HSE06 ΔSCF on r2SCAN+rVV10 geometries run on hydroxylated monoclinic HfO2(-111), with 2.3 terminal OH and 2.3 bridging OH per nm², C atom (bonded to O and 3 C) of intact adsorbed tBuOH, coverage 0.76 per nm² (remark: not checked against measurements) finished: core-level C 1s binding-energy shift (relative to C bonded to O and 3 C in gaseous tBuOH) = -0.27 eV
PBEsol ΔSCF on r2SCAN+rVV10 geometries run on α-cristobalite SiO2(101) slab with single (Q3) silanols at a coverage of 4.9 nm⁻², C atom (in C2H5OSb; bonded to 3 H and C) of the adsorbed product of the step O-Sb(OEt)2* + H → O-Sb(OEt)* + EtOH (earlier: Sb(OEt)3 binds at O-H and loses OEt as EtOH), coverage 0.61 per nm² (remark: not checked against measurements; the product may have lower forms; less sure, as electrons probably drifted into a level that the hole pulls down) finished: core-level C 1s binding-energy shift (relative to C bonded to 3 H and C in gaseous Sb(OEt)3) = -0.45 eV